DFT results

| Crystal | Theory | Remark | Reaction energy ΔE for host + Nb(s) → Nb-substituted host + Al(s) [eV] |
|---|---|---|---|
| Al/Sc-terminated Al₃Sc(111) with one Al atom 4.9 Å below the surface replaced by Nb | rev-vdW-DF2 | this method missed its lab check on pure metals | 1.18 |